| crystal | symmetry | system | theory | remark | result |
|---|---|---|---|---|---|
| SrFe2(SeO3)4 | P2/m | - | DFT-HSE06 | - | high-frequency dielectric constant ε∞ 3.59; optical index n 1.89; n_max − n_min 0.124; below-bandgap Fresnel reflectance 0.096; electronic polarisability 30.5 Å³ per formula unit |
| sodium trithiophosphate (Na3POS3) | Cmc2_1 | electron carriers | HSE06 + spin-orbit coupling | - | peak relaxation-time-normalized power factor at 300 K 5.3 ×10¹⁰ W/(m K² s); peak relaxation-time-normalized power factor at 600 K 16 ×10¹⁰ W/(m K² s); peak relaxation-time-normalized power factor at 900 K 28 ×10¹⁰ W/(m K² s) |
| SrPd2F8 | C2/m | - | DFT-r2SCAN | has imaginary modes | frequency of the most unstable phonon mode -37 cm-1; frequency of the highest phonon mode 650 cm-1; maximum longitudinal phonon frequency at the Gamma point 650 cm-1 |
| Ag2CdSiTe3Se | Cm | - | r2SCAN + spin-orbit coupling | The undoped crystal's own electrons and holes change the coefficient by 10 μV/K or more up to 10¹⁸ per cm³ at 600 K and up to 10¹⁹ at 900 K, and the second set's often at heavier doping and lower temperature too. Those values hang on the gap, and on giving electrons and holes the same relaxation time. r2SCAN usually makes a gap too narrow. HSE06 gives these bands a gap of 1.01 eV | σ/τ (undoped, 300 K) 9e-06 ×10¹⁸ per Ω m s; σ/τ (undoped, 600 K) 0.0098 ×10¹⁸ per Ω m s; σ/τ (undoped, 900 K) 0.14 ×10¹⁸ per Ω m s |
| ScGaO3 | R-3 | at 600 K | DFT-r2SCAN | - | phonon thermal conductivity 5.4 W m⁻¹ K⁻¹; lattice thermal conductivity without isotope scattering 5.4 W m⁻¹ K⁻¹; lattice thermal conductivity at a crystallite size of 100 nm 4.2 W m⁻¹ K⁻¹; phonon thermal diffusivity Dph 1.5 mm²/s; isochoric volumetric heat capacity 3.61 MJ/(m³ K); heat-capacity-weighted anharmonic linewidth-to-frequency ratio in percent 4.9 |
| Ba2VO4 | P21/c | - | r2SCAN+U | - | phonon free energy at 50 K 51 meV per atom; phonon free energy at 100 K 47 meV per atom; phonon free energy at 200 K 32 meV per atom; phonon free energy at 298 K 7 meV per atom; phonon free energy at 600 K -108 meV per atom; phonon free energy at 1000 K -317 meV per atom |
| C2H14CuF8N2O4V2 | P-1 | - | r2SCAN+U+rVV10 | - | Cu–O nearest-neighbor distance 1.94 angstrom; Cu–F nearest-neighbor distance 1.95 angstrom |
| Y2IrO6 | P21/c | at 600 K | DFT-r2SCAN | - | phonon thermal conductivity 2.0 W m⁻¹ K⁻¹; lattice thermal conductivity without isotope scattering 2.0 W m⁻¹ K⁻¹; lattice thermal conductivity at a crystallite size of 100 nm 1.7 W m⁻¹ K⁻¹; phonon thermal diffusivity Dph 0.69 mm²/s; isochoric volumetric heat capacity 2.96 MJ/(m³ K); heat-capacity-weighted anharmonic linewidth-to-frequency ratio in percent 5.8 |
| Ca3Pd2Ga2 | Pbcm | - | DFT-PBEsol | - | ωp 2.3 eV; root mean square electron velocity on the Fermi surface 0.31 ×10⁶ m/s; spin-summed Fermi-level DOS 0.44 per eV per atom; electron-phonon coupling strength 0.26; electron-phonon coupling parameter for transport 0.26; energy below which phonons contribute 50% of the transport coupling constant λtr 12 meV |
| GeNb2O6 | Cc | - | DFT-r2SCAN | - | Ps 34.6 μC/cm2; upper bound on the polarization switching barrier 6.1 meV per atom; upper bound on the polar well depth 6.1 meV per atom; ideal polarisation reversal field (upper limit) 3.4 MV/cm; excess energy of the non-polar reference phase over the polar crystal 6.1 meV per atom |
| Ag2GeS3 | Cc | - | DFT-r2SCAN | signs depend on the cell's orientation | d11 -9.9 pC/N; d12 5.2 pC/N; d13 3.3 pC/N; d15 -0.9 pC/N; d24 -9.7 pC/N; d26 24.8 pC/N |
| SrCaTi2O6 | Pmc21 | holes | r2SCAN + spin-orbit coupling | - | S (300 K, doping 1e+18 cm⁻³) 758 μV/K; S (300 K, doping 1e+19 cm⁻³) 560 μV/K; S (300 K, doping 1e+20 cm⁻³) 364 μV/K; S (300 K, doping 1e+21 cm⁻³) 178 μV/K |
| MgHgSn2As4 | I-4 | - | r2SCAN+rVV10 | - | Mg c-axis RMS displacement at 298 K 0.131 angstrom; r.m.s. amplitude of thermal vibration of Mg transverse to the c-axis at T = 298 K 0.127 angstrom; Hg c-axis RMS displacement at 298 K 0.164 angstrom; r.m.s. amplitude of thermal vibration of Hg transverse to the c-axis at T = 298 K 0.156 angstrom; Sn c-axis RMS displacement at 298 K 0.105 angstrom; r.m.s. amplitude of thermal vibration of Sn transverse to the c-axis at T = 298 K 0.110 angstrom |
| Ba2Mg2As3 | C2/m | - | r2SCAN+rVV10 and r2SCAN | - | mean polar LO phonon energy 22 meV |
| TbBi2O4I | P4/mmm | - | DFT-r2SCAN | - | frequency of the highest polar LO mode 515 cm-1 |
| BaSrAg2Te2F2 | P4mm | - | DFT-HSE06 | - | high-frequency dielectric constant ε∞ 5.48; optical index n 2.34; n_max − n_min 0.285; below-bandgap Fresnel reflectance 0.161; electronic polarisability 27.4 Å³ per formula unit |
| BaSi7P10 | P1 | - | r2SCAN + spin-orbit coupling | The undoped crystal's own electrons and holes change the coefficient by 10 μV/K or more up to 10¹⁸ per cm³ at 900 K, and the second set's often at heavier doping and lower temperature too. Those values hang on the gap, and on giving electrons and holes the same relaxation time. r2SCAN usually makes a gap too narrow. HSE06 gives these bands a gap of 1.38 eV | intrinsic charge-carrier density (ni, 600 K) 6.2e+15 cm⁻³; intrinsic charge-carrier density (ni, 900 K) 3.5e+17 cm⁻³ |
| InAl3Sb4 | P-43m | - | DFT-r2SCAN | - | Fröhlich effective mass for holes 0.45 m_0; electron effective mass in the Fröhlich model 0.27 m_0 |
| AgZn2InTe4 | I-42m | electron carriers | r2SCAN + spin-orbit coupling | - | S (300 K, doping 1e+18 cm⁻³) -197 μV/K; S (300 K, doping 1e+19 cm⁻³) -65 μV/K; S (300 K, doping 1e+20 cm⁻³) -27 μV/K |
| NiIrTeO6 | P-31c | at T = 600 K | r2SCAN+U | - | median heat-carrier MFP 20 nm; v_median of heat-carrying phonons 2.9 km s⁻¹; median lifetime of the phonons responsible for heat conduction 6.0 ps |
| ThAu2Al2 | P4/nmm | - | PBEsol + spin-orbit coupling | - | SC gap 0.018 meV; λL 56 nm; ξ 4700 nm; renormalized Sommerfeld coefficient γ0(1 + λep) 7.1 mJ/(K² mol of formula units); spin-summed Fermi-level DOS 0.44 per eV per atom; ωp 4.1 eV |
| SrCa(CO3)2 | Pmc21 | - | DFT-r2SCAN | - | percent change in lattice parameter a per 1% change in volume 0.31; Δb/b (%) per 1% ΔV/V 0.31; % change in c per 1% change in cell volume 0.38 |
| SrAg2GeS4 | I222 | - | DFT-r2SCAN | signs depend on the cell's orientation | d14 (SHG) 6.35 pm/V |
| lutetium metaphosphate (LuP3O9) | Cc | - | DFT-r2SCAN | signs depend on the cell's orientation | d32 (SHG) 0.65 pm/V; d11 (SHG) 0.33 pm/V; d33 (SHG) -0.24 pm/V; d13 (SHG) -0.16 pm/V; d31 (SHG) -0.11 pm/V; d12 (SHG) -0.05 pm/V |
| layered perovskite calcium pyroniobate | P2_1 | - | DFT-r2SCAN | signs depend on the cell's orientation | ionic part of the EO coefficient r22 16.7 pm/V; ionic part of the EO coefficient r32 5.37 pm/V; ionic part of the EO coefficient r61 4.87 pm/V; ionic part of the EO coefficient r12 3.50 pm/V; ionic part of the EO coefficient r43 1.68 pm/V; ionic part of the EO coefficient r41 0.32 pm/V |
| KNaSe | Pnma | electron carriers | r2SCAN + spin-orbit coupling | - | S (600 K, doping 1e+18 cm⁻³) -414 μV/K; S (600 K, doping 1e+19 cm⁻³) -223 μV/K; S (600 K, doping 1e+20 cm⁻³) -76 μV/K |
| ZnCr2F12 | P-1 | - | r2SCAN+U+rVV10 | - | phonon free energy at 50 K 60 meV per atom; phonon free energy at 100 K 58 meV per atom; phonon free energy at 200 K 46 meV per atom; phonon free energy at 298 K 26 meV per atom; phonon free energy at 600 K -73 meV per atom; phonon free energy at 1000 K -259 meV per atom |
| YMnTeO6 | C2/c | - | r2SCAN+U | - | √⟨u²⟩ per Cartesian component for Y at 0 K 0.037 angstrom; √⟨u²⟩ per Cartesian component for Mn at 0 K 0.038 angstrom; √⟨u²⟩ per Cartesian component for Te at 0 K 0.028 angstrom; √⟨u²⟩ per Cartesian component for O at 0 K 0.055 angstrom |
| ReGaSi | P4/nmm | - | r2SCAN + spin-orbit coupling | The undoped crystal's own electrons and holes change the coefficient by 10 μV/K or more up to 10¹⁸ per cm³ at 300 K, up to 10¹⁹ at 600 K and up to 10²⁰ at 900 K, and the second set's often at heavier doping and lower temperature too. Those values hang on the gap, and on giving electrons and holes the same relaxation time. HSE06 gives these bands a gap of 0.63 eV | σ/τ (undoped, 300 K) 0.017 ×10¹⁸ per Ω m s; σ/τ (undoped, 600 K) 0.67 ×10¹⁸ per Ω m s; σ/τ (undoped, 900 K) 2.9 ×10¹⁸ per Ω m s |
| Na2Fe2OSe2 | I4/mmm | - | DFT-r2SCAN | - | average self-force constant of Na 39 N/m; average self-force constant of Fe 92 N/m; average self-force constant of O 126 N/m; average self-force constant of Se 85 N/m |
| rock-salt holmium(III) nitride | - | - | DFT-r2SCAN | - | phonon free energy at 50 K 51 meV per atom; phonon free energy at 100 K 49 meV per atom; phonon free energy at 200 K 37 meV per atom; phonon free energy at 298 K 16 meV per atom; phonon free energy at 600 K -88 meV per atom; phonon free energy at 1000 K -283 meV per atom |
| Rb4CuSi2O7 | P-1 | - | DFT-r2SCAN | - | computed direct gap Eg^dir 1.72 eV |